Computed values

1. SnBS3 (space group #14), negative charge carriers (e⁻): r²SCAN+SOC maximum S²σ/τ at 300 K for abs(S) ≥ 100 μV/K 10 ×10¹⁰ W/(m K² s)
2. Bi14MoO24 (space group #1): r2SCAN optical dielectric constant 5.18, ionic dielectric constant ε_ion 20.8, refraction index 2.28, birefringence magnitude 0.022, normal-incidence reflectance below the band gap 0.152, clamped-ion polarisability 92.5 Å³ per formula unit
3. Zn5In2S8 (space group #119): r2SCAN (remark: signs depend on the cell's orientation) d15 3.3 pC/N, d31 1.7 pC/N
4. orthorhombic lithium superoxide: r2SCAN E_f -0.99 eV atom⁻¹